r2SCAN on HSE06 geometries run on hexagonal La2O3 (space group #164), complex of a La vacancy and a Ge-on-La substitution, charge -1, spin 1/2, about C1 symmetry, nucleus: La with 7 O at 2.33 to 2.73 Å, 2.59 Å from the atom with the most spin (remark: this charge is never the stable one) finished: Voronoi atomic spin population ρ = 0.010 electrons